First-principles data

Formula	Space group	System	Theory	Shortest Ru–Ru distance [Å]	Closest Ru···Al contact [Å]	Shortest Al–Al distance [Å]
Ru2Al3	No. 139	Ru randomly substituted for Al, 6.0 per 100 lattice sites, i.e. 10% of the Al sublattice, ferromagnetic initialization	DFT (PBEsol)	2.45	2.46	2.63